- amorphous Ba0.8Zr0.2O1.2/gallium nitride: dielectric-dependent PBE0 (remark: a learned potential made the glass) calculated dielectric film band gap (Eg) 4.21 eV
- amorphous Al0.7Zn0.3O0.98N0.25/gallium nitride: dielectric-dependent PBE0 (remark: a learned potential made the glass) calculated dielectric film band gap (Eg) 4.80 eV
- amorphous Nb2Si2O9/4H-SiC: dielectric-dependent PBE0 (remark: a learned potential made the glass) calculated dielectric film band gap (Eg) 6.69 eV
- amorphous Al0.9B0.1O0.6N0.6/gallium nitride: dielectric-dependent PBE0 (remark: a learned potential made the glass) calculated dielectric film band gap (Eg) 4.98 eV
- amorphous Mg0.9Hf0.1O1.1 on GaN: dielectric-dependent PBE0 (remark: a learned potential made the glass) calculated dielectric film band gap (Eg) 5.85 eV
- amorphous Al0.5Ta0.5O1.22N0.52/4H-SiC: dielectric-dependent PBE0 (remark: a learned potential made the glass) calculated dielectric film band gap (Eg) 4.48 eV
- amorphous Al0.8Sr0.2O1.4 on GaN: dielectric-dependent PBE0 (remark: a learned potential made the glass) calculated dielectric film band gap (Eg) 6.89 eV
- amorphous Si0.7Ba0.3O1.7/gallium nitride: dielectric-dependent PBE0 (remark: a learned potential made the glass) calculated dielectric film band gap (Eg) 7.67 eV
- amorphous Hf0.9Mg0.1O1.9 on 4H-SiC: dielectric-dependent PBE0 (remark: a learned potential made the glass) calculated dielectric film band gap (Eg) 5.99 eV
- amorphous La0.9Al0.1O1.5/4H-SiC: dielectric-dependent PBE0 (remark: a learned potential made the glass) calculated dielectric film band gap (Eg) 5.28 eV
- amorphous Sc2O3 on GaN: dielectric-dependent PBE0 (remark: a learned potential made the glass) calculated dielectric film band gap (Eg) 5.78 eV
- amorphous Sc0.6B0.4O1.5/4H-SiC: dielectric-dependent PBE0 (remark: a learned potential made the glass) calculated dielectric film band gap (Eg) 7.00 eV